Computed values

Crystal	Space group	System	Method	Remark	Formation energy E_f [eV]
HfZr2TiO8	Pm	neutral Zr vacancy (site 1 of 2), 24-atom cell, μ_i = μ_i(pure element)	r2SCAN	doubtful: it includes the strain energy of another functional's geometry	15.1